1. amorphous InGaZnO4, O atom (bonded to 1 In and 2 Ga; 2.71 Å from the defect) at interstitial H (charge -1; as a hydroxyl; nearest metals Ga at 2.2 Å, Zn at 2.4 Å, Ga at 2.4 Å, In at 2.9 Å and Ga at 3.0 Å): r²SCAN (remark: such values missed their lab check; a learned potential made the glass; metals trap two of the electrons, and in HSE06 such forms are almost never as stable as charge +1; includes a lasting rearrangement of the glass) C_Q (e²qQ/h) of ¹⁷O 4.32 MHz, electric field gradient asymmetry parameter 0.41